{"formula": "HfRuSi", "sg": "Pnma", "case": "(010) facet, film 4.0 angstroms in thickness", "xc": "GGA-PBEsol", "average DOS within approximately ±0.2 eV of the Fermi level [states/eV per atom]": 0.974}
{"formula": "Ni3AgSn2Bi", "sg": "Cm", "case": "(010) facet, film 10.4 angstroms in thickness", "xc": "r²SCAN", "average DOS within approximately ±0.2 eV of the Fermi level [states/eV per atom]": 0.624}
{"formula": "MoPt6Ni5", "case": "slab cut parallel to the (001) plane, film thickness ca. 11 Å, Miller indices {110} in the underlying tetragonal lattice, Pd substitution at the outermost Ni positions", "xc": "optPBE-vdW", "average DOS within approximately ±0.2 eV of the Fermi level [states/eV per atom]": 1.144, "spin polarization near the Fermi level [%]": -26.76, "maximum local spin moment [μ_B]": 0.469}
{"formula": "ZrNiSi", "sg": "I4/mmm", "xc": "rMS-RPBEl", "average DOS within approximately ±0.2 eV of the Fermi level [states/eV per atom]": 0.674}
{"formula": "CaRuGa2", "sg": "R-3m", "case": "(11-20) facet, film 10.5 angstroms in thickness", "xc": "HSE06", "average DOS within approximately ±0.2 eV of the Fermi level [states/eV per atom]": 0.363}
{"formula": "Pd2Au2Bi", "sg": "P4/mbm", "xc": "MVS", "average DOS within approximately ±0.2 eV of the Fermi level [states/eV per atom]": 0.445}
{"formula": "Ru3Ir", "sg": "P-6m2", "case": "(11-20) facet, film 4.0 angstroms in thickness", "xc": "HSE06", "remark": "doubtful", "average DOS within approximately ±0.2 eV of the Fermi level [states/eV per atom]": 1.028}
{"formula": "BaSrAg2Zn2", "sg": "P-3m1", "case": "(11-20) facet, film 9.2 angstroms in thickness", "xc": "optB88-vdW", "remark": "doubtful", "average DOS within approximately ±0.2 eV of the Fermi level [states/eV per atom]": 0.462}
{"formula": "Mg5Au3", "sg": "I4/mcm", "case": "(100) facet, film 10.6 angstroms in thickness", "xc": "LDA", "average DOS within approximately ±0.2 eV of the Fermi level [states/eV per atom]": 0.385}
{"formula": "Hf3NbC2Si2", "sg": "P3m1", "xc": "GGA-PBEsol", "average DOS within approximately ±0.2 eV of the Fermi level [states/eV per atom]": 0.448, "Voigt–Reuss–Hill shear modulus [GPa]": 100.6, "E_VRH [GPa]": 255.4, "elastic stiffness c11 [GPa]": 273.8, "elastic stiffness c12 [GPa]": 132.0, "elastic stiffness c13 [GPa]": 134.5}
{"formula": "InAu2SbBi2", "case": "slab cut parallel to the (11-20) plane, thickness ≈ 9 Å, indices referred to the ordered cell, Sn substituted for the outermost In", "xc": "GGA-PBEsol", "average DOS within approximately ±0.2 eV of the Fermi level [states/eV per atom]": 0.464}
{"formula": "IrNiSi", "sg": "F-43m", "case": "(110) facet, film 3.8 angstroms in thickness", "xc": "HSE06", "average DOS within approximately ±0.2 eV of the Fermi level [states/eV per atom]": 0.625}
{"formula": "BaNiGe", "sg": "Pnma", "case": "(100) facet, film 11.7 angstroms in thickness", "xc": "GGA-PBEsol", "average DOS within approximately ±0.2 eV of the Fermi level [states/eV per atom]": 0.763}
{"formula": "PdV2S2Se4", "sg": "C2/m", "case": "two-dimensional crystal, 2L", "xc": "HSE06", "average DOS within approximately ±0.2 eV of the Fermi level [states/eV per atom]": 0.147}
{"formula": "Mg2LaInSi", "sg": "I4mm", "case": "(100) surface, 8.8 Å film", "xc": "HSE06", "average DOS within approximately ±0.2 eV of the Fermi level [states/eV per atom]": 0.438}
{"formula": "Zr2Al3", "sg": "Fdd2", "case": "(100) facet, film 7.2 angstroms in thickness", "xc": "N12", "average DOS within approximately ±0.2 eV of the Fermi level [states/eV per atom]": 0.844}
{"formula": "CaLaSe2", "sg": "I4_1/amd", "case": "(001) facet, film 11.9 angstroms in thickness", "xc": "GGA-PBEsol", "remark": "doubtful: the k-mesh, or the interpolation on it, may be too coarse", "average DOS within approximately ±0.2 eV of the Fermi level [states/eV per atom]": 0.359}
{"formula": "MnCoZn2", "sg": "I4/mmm", "case": "(100) facet, film 3.6 angstroms in thickness", "xc": "LDA", "average DOS within approximately ±0.2 eV of the Fermi level [states/eV per atom]": 0.731, "spin polarization near the Fermi level [%]": -24.17, "maximum local spin moment [μ_B]": 3.745}
{"formula": "Mg2RhSi", "sg": "P6_3/mmc", "xc": "LDA", "average DOS within approximately ±0.2 eV of the Fermi level [states/eV per atom]": 0.227}
{"formula": "Ta2WCu", "case": "slab cut parallel to the (110) plane, thickness ≈ 9 Å", "xc": "r²SCAN", "average DOS within approximately ±0.2 eV of the Fermi level [states/eV per atom]": 0.774}
{"formula": "MoCo3", "sg": "Pmmn", "case": "(001) facet, film 8.8 angstroms in thickness", "xc": "r²SCAN", "remark": "doubtful", "average DOS within approximately ±0.2 eV of the Fermi level [states/eV per atom]": 0.908, "spin polarization near the Fermi level [%]": -34.84, "maximum local spin moment [μ_B]": 1.757}
{"formula": "MnIrCoAl", "sg": "F-43m", "xc": "LDA", "average DOS within approximately ±0.2 eV of the Fermi level [states/eV per atom]": 0.548, "mean magnitude of the group velocity on the Fermi surface [10⁵ m/s]": 1.556, "spin polarization near the Fermi level [%]": 94.57, "maximum local spin moment [μ_B]": 2.808}
{"formula": "CaNi4Sn2", "sg": "I4/mcm", "case": "(101) surface, 10.9 Å film", "xc": "HSEsol", "average DOS within approximately ±0.2 eV of the Fermi level [states/eV per atom]": 0.402}
{"formula": "Sc3Co2Pd", "sg": "P4/mmm", "case": "(110) facet, film 4.4 angstroms in thickness", "xc": "HSE06", "average DOS within approximately ±0.2 eV of the Fermi level [states/eV per atom]": 0.541, "spin polarization near the Fermi level [%]": -18.44, "maximum local spin moment [μ_B]": 1.669}
{"formula": "La2AgAs", "sg": "Cmcm", "case": "(110) facet, film 8.0 angstroms in thickness", "xc": "GGA-PBEsol", "average DOS within approximately ±0.2 eV of the Fermi level [states/eV per atom]": 1.080}
{"formula": "BaGa", "sg": "I4/mmm", "case": "(100) facet, film 3.7 angstroms in thickness", "xc": "LDA", "average DOS within approximately ±0.2 eV of the Fermi level [states/eV per atom]": 1.257}
{"formula": "Ni3AsS", "sg": "Pmc2_1", "case": "(110) facet, film 9.5 angstroms in thickness", "xc": "r²SCAN", "average DOS within approximately ±0.2 eV of the Fermi level [states/eV per atom]": 0.713}
{"formula": "Cd2HgO3", "sg": "R-3m", "case": "(10-10) facet, film 3.9 angstroms in thickness", "xc": "GGA-PBEsol", "average DOS within approximately ±0.2 eV of the Fermi level [states/eV per atom]": 0.371}
{"formula": "ScZrZn2", "sg": "Cmcm", "case": "(010) facet, film 14.0 angstroms in thickness", "xc": "HSE06", "average DOS within approximately ±0.2 eV of the Fermi level [states/eV per atom]": 0.611}
{"formula": "Pt8Al", "case": "slab cut parallel to the (100) plane, film thickness ~8 Å, {110}-oriented with respect to the parent cubic axes, Ni in place of the outermost Pt", "xc": "GGA-PBEsol", "average DOS within approximately ±0.2 eV of the Fermi level [states/eV per atom]": 1.380, "spin polarization near the Fermi level [%]": -52.52, "maximum local spin moment [μ_B]": 0.712}
{"formula": "CaLa2Pt2", "sg": "P4/mbm", "case": "(100) facet, film 7.9 angstroms in thickness", "xc": "r²SCAN", "average DOS within approximately ±0.2 eV of the Fermi level [states/eV per atom]": 0.914}
{"formula": "Zr3NbGa2C2", "sg": "P3m1", "case": "(11-20) facet, film 6.5 angstroms in thickness", "xc": "GGA-PBEsol", "average DOS within approximately ±0.2 eV of the Fermi level [states/eV per atom]": 0.650}